Computed values

Q: What does HSE06 ΔSCF on r2SCAN+rVV10 geometries give for an O atom (bonded to H and C; donating an H bond to N) of intact adsorbed HCOOH on clean AlN(10-10) (coverage 1.08 per nm²) (remark: its lab check passed, but had no case like this; at best metastable, as a reacted form is lower)?
A: The BE(O 1s) relative to E_vac of the surface prior to adsorption (single-line experimental calibration) is 536.74 eV.

Q: What does detailed balance with unit sticking on r2SCAN+rVV10//rev-vdW-DF2 give for HCN on the Al/Co-terminated (110) surface of CoAl (remark: the same calculation in rev-vdW-DF2 missed its lab check on binding energies; the slab's lower magnetic state isn't used)?
A: The log₁₀ of the desorption rate coefficient in s⁻¹ at 200 °C is -10.8, the log₁₀ of the desorption rate coefficient in s⁻¹ at 300 °C is -5.9 and the log₁₀ of the desorption rate coefficient in s⁻¹ at 400 °C is -2.6.

Task: estimate the HSE06 on r2SCAN geometries result for an O atom (neighbours Zn at 1.84 Å (which has 3 O), Ga at 1.86 Å (4 O), Zn at 1.90 Å (4 O); 3.05 Å from the defect) at an O vacancy (charge +2; the missing O was bonded to 2 Ga and 1 Zn; nearest metals Zn at 2.8 Å, Ga at 3.0 Å, Ga at 3.1 Å, Ga at 3.1 Å and Zn at 3.1 Å) in low-density amorphous structure of InGaZnO4 at 5.24 grams per cubic centimetre (remark: such values missed their lab check; a learned potential made the glass; includes a lasting rearrangement of the glass).
Answer: NQCC C_Q for ¹⁷O 6.25 MHz and EFG tensor asymmetry 0.26

Q: What does r2SCAN ΔSCF on r2SCAN+rVV10 geometries give for a C atom (in a molecule with no bond to the surface; bonded to O and Ru; C-O 1.14 Å, C-Ru 1.93 Å; one of 2 alike) of intact adsorbed tricarbonyl(1,3-cyclohexadiene)ruthenium on amorphous SiO2 surface at a coverage of 4.1 OH per nm² (coverage 0.69 per nm²) (remark: not checked against measurements; one small patch, and a learned potential made the glass; the surface is metastable, as it has a lower form)?
A: The core-level C 1s binding-energy shift (relative to C bonded to O and Ru in gaseous Ru(chd)(CO)3) is -0.28 eV, the initial-state part of the C 1s shift (relative to C bonded to O and Ru in gaseous Ru(chd)(CO)3) is 0.33 eV and the final-state (screening) part of the C 1s shift (relative to C bonded to O and Ru in gaseous Ru(chd)(CO)3) is -0.61 eV.

Task: estimate the r2SCAN-D4//ωB97X-D3(BJ) result for the gas-phase ion-pair formation e⁻ + TiCp2Cl2 → TiCpCl2⁺ + Cp⁻ + e⁻ (remark: not checked against measurements).
Answer: thermodynamic threshold (T = 0 K) 8.19 eV

Task: estimate the ωB97M-V//ωB97X-D3(BJ) result for the gas-phase dissociation AlMe2(AsH3) → AlMe2 + AsH3 (remark: not checked against measurements).
Answer: BDE(0 K) 0.23 eV

Q: What does r2SCAN ΔSCF on r2SCAN+rVV10 geometries give for a C atom (bonded to 3 C) of gaseous 1-ethylcyclopentadiene (EtCpH) (isolated molecule)?
A: The C 1s binding energy (referenced to the vacuum level, calibrated to one measured line) is 289.91 eV, the ΔBE(C 1s) vs. gas-phase CH4 (reference C bonded to 4 H) is -0.93 eV, the ΔBE_initial(C 1s) vs. C bonded to 4 H in CH4(g) is 0.61 eV and the C 1s BE shift due to final-state effects, referenced to C with 4 bonded H neighbors in CH4 vapor is -1.54 eV.

Task: estimate the rev-vdW-DF2//r2SCAN+rVV10 result for the reaction Mo(NMe2)4 → C8H23MoN4* + H* (by C-H scission; Mo(NMe2)4 = tetrakis(dimethylamido)molybdenum) on clean W(110) (1.13 nm² cell) (remark: r2SCAN+rVV10 missed its lab check on barriers; other bonds change too).
Answer: saddle-point energy relative to the isolated reactants -3.82 eV

Task: estimate the r2SCAN+rVV10 result for the band of the antisymmetric Ge-Si stretch of SiH2 bonded to two Ge (one mode per cell) at the reacting site after the step SiH2(g) → SiH2* (at the two atoms of one dimer (bare Ge and bare Ge)) on bare Si(001)-2×1 (2.4 nm² cell) (remark: the product may have lower forms).
Answer: mean internuclear distance r of the bonds taking part in the stretch 2.347 Å and longitudinal Cartesian force constant between the bonded atoms 9.0 eV/Å²

Q: What does r2SCAN on HSE06 geometries give for an interstitial Ta atom in β-silicon nitride (charge -2, spin 1/2, about C1 symmetry, nucleus: Si with 4 N at 1.78 to 1.83 Å, 2.58 Å from the atom with the most spin) (remark: a lower, rearranged state exists; the isotropic part lacks core polarization)?
A: The ²⁹Si isotropic hyperfine coupling constant is 3.41 MHz and the A_dip(²⁹Si) (A∥ = A_iso + 2A_dip) is -1.44 MHz.

Q: What does transition-state theory with Eckart tunneling on ωB97M-V//ωB97X-D3(BJ) give for the gas-phase ligand-exchange reaction MoF6 + Si2H6 → MoHF5 + SiH3SiH2F (remark: not checked against measurements)?
A: The log₁₀ of the second-order rate constant (cm³ molecule⁻¹ s⁻¹) in the infinite-pressure limit at 100 °C is -26.7, the log₁₀ of the second-order rate constant (cm³ molecule⁻¹ s⁻¹) in the infinite-pressure limit at 200 °C is -24.0, the log₁₀ of the second-order rate constant (cm³ molecule⁻¹ s⁻¹) in the infinite-pressure limit at 300 °C is -22.2 and the log₁₀ of the second-order rate constant (cm³ molecule⁻¹ s⁻¹) in the infinite-pressure limit at 400 °C is -21.0.

Q: What does r2SCAN+rVV10 give for monoclinic P21/c ZrO2 with 6.25% cation-site Al doping and 1.56% of O sites vacant for charge compensation (clamped to the polar phase's (111) plane at +2% biaxial strain, in its own lowest orientation, one quasi-random Zr30Al2O63 cell)?
A: The average Bader charge per Al atom is 2.59 e, the average Bader charge per Zr atom is 2.68 e and the average Bader charge per O atom is -1.36 e.

Q: What does ωB97M-V without VV10//ωB97X-D3(BJ) give for gaseous BH2(OMe) (name: methoxyborane)?
A: The total dipole moment is 1.66 D.

Task: estimate the DFT (r2SCAN) result for Si at the Σ11 STGB (boundary plane (113), tilt axis [1-10]) in fcc Cu (substituting for Cu, 3.14 solute atoms per nm²).
Answer: minimum Si-Cu distance 2.37 Å, net atomic charge of the Si solute from Bader analysis 0.13 e and expansion normal to the boundary relative to the clean boundary 0.00 Å

Task: estimate the HSE06 on r2SCAN geometries result for GaAs (space group F-43m) (under a constant hydrostatic tension of 2 GPa, in tension along [100], other stresses relaxed, stress and strain counted from the hydrostatic state) (remark: on a coarse k-mesh that may miss the band edges).
Answer: Eg at σ_max(r2SCAN) 0.00 eV

Q: What does one-shot HSE06 on r2SCAN+rVV10 orbitals and geometries give for a free-standing (110) film of 6 cation layers cut from tetragonal (P42/nmc) ZrO2 (indexed on a 3.6 × 3.6 × 5.2 Å cell, with 1 × (O replaced by 2 Cl) on each face per 26 Å² cell) (remark: this method missed its lab check; it may have no barrier to the lower form; only metastable; the k-mesh can miss a band edge)?
A: The ionisation energy I from bulk Ev at the face with higher E_vac is 9.74 eV and the ionisation potential from the bulk valence band maximum at the lower-vacuum-level face is 9.72 eV.

Q: What does r2SCAN+rVV10 give for Al/F co-doped ZrO2 (antipolar o-phase, Pbca, 3.12% Al on cation sites, 1.56% F on anion sites) (stress-free, one quasi-random Zr31AlO63F cell)?
A: The average Bader charge per Al atom is 2.59 e, the average Bader charge per Zr atom is 2.69 e, the average Bader charge per O atom is -1.35 e and the average Bader charge per F atom is -0.83 e.

Q: What does B2GP-PLYP-D3(BJ)//ωB97X-D3(BJ) give for gaseous Ru(N2) (name: (dinitrogen)ruthenium) (remark: not checked against measurements)?
A: The ionisation energy (vertical) is 7.34 eV, the adiabatic ionization energy is 7.12 eV, the EA_v is 0.85 eV, the AEA is 0.95 eV and the vertical electron detachment energy of the anion is 0.94 eV.

Task: estimate the transition-state theory on r2SCAN+rVV10 result for the reaction C2H6ClOSi* + H* → C2H7ClOSi at a full inhibitor layer of dichlorodimethylsilane (bound by SiMe2Cl2 + H* → SiC2H6Cl* + HCl; 3.6 per nm²) on amorphous Al2O3 with 7.2 OH per nm² (1.11 nm² cell) (remark: this method missed its lab check on layers' densities and losses; one patch of a glass that a learned potential made; the loss may only thin the layer; the slab has a lower form).
Answer: base-10 logarithm of the per-site net rate in s⁻¹ at 150 °C, assuming no competing reactions 3.7, base-10 logarithm of the per-site net rate in s⁻¹ at 250 °C, assuming no competing reactions 6.5, base-10 logarithm of the per-site net rate in s⁻¹ at 350 °C, assuming no competing reactions 7.9 and base-10 logarithm of the per-site net rate in s⁻¹ at 450 °C, assuming no competing reactions 8.7

Task: estimate the HSE06 on r2SCAN+rVV10 geometries result for a (001) slab in vacuum with 4 cation layers cleaved from bulk α-PbO2-type TiO2 (space group Pbcn) (indexed on a 4.5 × 5.5 × 4.9 Å cell, bare) (remark: not checked against measurements; the k-mesh can miss a band edge).
Answer: ionisation energy I (mean of top and bottom faces) 8.03 eV, electron affinity χ (two-surface average) 3.89 eV and calculated bandgap energy (counting any surface states) 4.14 eV

Q: What does r2SCAN+rVV10 give for AlEt3 adsorbed on Ir(111), with a quarter layer of O in fcc hollows (2×2) (coverage 0.98 per nm², intact) (remark: at best metastable, as a reacted form is lower in r2SCAN+rVV10)?
A: The E_def(surface) is 0.16 eV, the deformation energy of the adsorbate is 0.69 eV, the interaction term of the adsorption energy, with adsorbate and surface in their deformed geometries is -3.24 eV and the nonlocal correlation contribution to the adsorption energy (dispersion) is -0.88 eV.

Q: What does r2SCAN+rVV10 give for a free-standing (100) film of 6 cation layers cut from monoclinic (P21/c) HfO2 (with 2 HF taken up on each face per 27 Å² cell) (remark: not checked against measurements; sensitive to the arrangement of H; the k-mesh can miss a band edge)?
A: The ionisation energy I (mean of top and bottom faces) is 7.97 eV, the electron affinity χ (two-surface average) is 3.24 eV and the calculated bandgap energy (counting any surface states) is 4.74 eV.

Task: estimate the hybrid DFT (HSE06) result for a Ga dangling bond back-bonded to three As atoms near the HfO2/GaAs(110) interface (0.9 Å into the GaAs from interface 1, the upper (110) face of GaAs against HfO2) (remark: one site in one model; this method failed its lab check on Si and SiC).
Answer: ε(+1/0) − E_VBM, GaAs 1.03 eV, CTL (+1/0) depth below the GaAs CBM 0.22 eV, ε(+1/0) − E_VBM, a-HfO2 4.51 eV, (+1/0) charge transition level below the CBM of amorphous HfO2 1.05 eV, ε(0/-1) − E_VBM, GaAs 1.08 eV and CTL (0/-1) depth below the GaAs CBM 0.17 eV

Q: What does HSE06 on r2SCAN+rVV10 geometries give for wurtzite AlN with Cr on 33.3% of the cation sites (stress-free, one quasi-random Al32Cr16N48 cell, uniform polarization reversal through the layered hexagonal structure) (remark: not checked against measurements; a structure has almost no gap, so the k-mesh may be too coarse; an electronic state is unsure)?
A: The switching barrier Eb is 24.8 meV per formula unit.

Task: estimate the hybrid DFT (HSE06) result for B replacing Si in 3C-silicon carbide (space group F-43m, cubic) (3C polytype, charge 0, spin 1/2, about C3v symmetry, nucleus: B with 3 C at 1.65 to 1.66 Å, part of the defect, 2.42 Å from the atom with the most spin).
Answer: boron-11 quadrupole coupling constant (QCC) 3.84 MHz, asymmetry parameter of the electric-field-gradient (EFG) tensor 0.00, atomic spin population (Voronoi partitioning) 0.029 electrons and Np↑ − Np↓ in the atom's PAW sphere 0.004 electrons

Task: estimate the PBEsol ΔSCF on r2SCAN+rVV10 geometries result for a surface Ru atom (bonded to 9 Ru, and to I and Ti of the adsorbate; 1.2 Å below the adsorbate-free surface's top heavy atom) beside reacted TiI4 (split into ITi (on O and Ru) and 3 × I (on Ru)) on Ru(0001)-(2×2) with 0.25 ML of O in hcp sites (coverage 0.99 per nm²) (remark: its lab check passed, but had no case like this; other products may be lower).
Answer: BE(Ru 3d5/2) relative to the Fermi edge with single-line experimental calibration 279.80 eV and ΔEB(Ru 3d5/2) relative to the substrate line -0.20 eV

Q: What does rev-vdW-DF2 give for the In_Mo substitutional defect in the outermost plane of the stepped Mo(321) facet (remark: this method missed its lab check on pure metals)?
A: The substitution energy E_sub with InH3 gas minus 3/2 H2 as the In reservoir and solid Mo as the Mo reservoir is -3.48 eV and the segregation energy relative to the equivalent site 4.0 Å below the surface (negative if this site is favored) is -2.41 eV.

Q: What does DFT (r2SCAN) give for C_i near the SiO2/4H-SiC(11-20) interface (0.9 Å into the 4H-SiC from interface 1, bonded to 1 C + 2 Si at charge +2, bonded to 1 C + 3 Si at charge -2) (remark: one site in one model; one charge is only metastable; a lower state of another sort isn't counted; the defect moves or rebonds away from this site; the same calculation in HSE06 missed its lab check)?
A: The 0/-1 trap level above the valence band edge of 4H-SiC is 3.04 eV.

Q: What does RPBE//rev-vdW-DF2 give for CH3C(C)CH(ads) on TaSi2(10-12) with Si termination (remark: the same calculation in rev-vdW-DF2 missed its lab check)?
A: The E_f (vs. CH4(g), H2(g)) is 4.36 eV.

Q: What does DFT (r2SCAN) give for an Al self-interstitial in Al3Zr (zirconium trialuminide) (space group I4/mmm, tetragonal) (D023 structure) (remark: a host atom left its site as it relaxed; another form has nearly the same energy)?
A: The ΔV_rel, 200-site supercell is 19.8 Å^3 and the d_min(defect–Al) is 2.38 Å.

Q: What does DFT (LDA) give for the polar Pca2₁ phase of Hf0.5Zr0.5O2 with 6.25 cat.% Ga and compensating vacancies on 1.56% of O sites ((001) film at -3% biaxial strain, one quasi-random Hf15Zr15Ga2O63 cell, uniform polarization reversal with oxygen crossing the cation planes, through Pbcm) (remark: not checked against measurements)?
A: The switching barrier Eb is 100.2 meV per formula unit, the relative energy of the reversed state (initial state = 0, dopants not redistributed) is 9.9 meV per formula unit and the spontaneous polarization Ps (half the switched charge along c) is 70.8 μC cm⁻².

Q: What does ωB97M-V//ωB97X-D3(BJ) give for the gas-phase dissociation TeHBr⁺ → TeBr⁺ + H (remark: not checked against measurements)?
A: The energy of dissociation at 0 K is 2.49 eV.